Compound & Space group & Case & Method & Remark & Result \\
\hline
monoclinic C$_2$N$_4$O$_4$S$_3$ & No. 15 & - & HSE06+D3(BJ) & doubtful: it includes the strain energy of another functional's geometry & formation energy per atom 0.22 eV atom⁻¹ \\
PbCdSe2 & P3m1 & - & PBEsol & - & volume per atom 32.6 Å3/atom \\
hexagonal ErCuGe & No. 194 & - & r2SCAN & - & magnetization M 0.97 Bohr magnetons per atom \\
triclinic Cd$_2$SnPbPAs$_3$ & No. 1 & under biaxial strain of +3% in the (001) plane & PBEsol & - & energy relative to the unstrained structure 9.260 meV atom⁻¹; average in-plane normal stress (+ tensile, − compressive) 1.767 GPa \\
trigonal Sr$_3$NiSb$_2$O$_9$ & No. 164 & - & PET-OMat-S (machine-learned potential) & - & volume per atom 13.2 Å3/atom \\
tetragonal Y$_3$Sc$_2$In$_2$N$_7$ & No. 139 & - & PET-OMat-S (machine-learned potential) & - & formation energy per atom -1.20 eV atom⁻¹ \\
cubic Fe$_6$PtNi & No. 225 & under biaxial strain of +2.25% in the (110) plane & PBEsol & - & volume per atom 11.8 Å3/atom \\
tetragonal BaV$_5$O$_8$ & No. 83 & - & PBEsol+DMFT & - & largest persistent d-electron local moment in the paramagnet 0.307 μB; maximum short-time (τ = 0) d-shell moment 1.680 μB; quasi-particle mass in units of the bare band mass 1.452 \\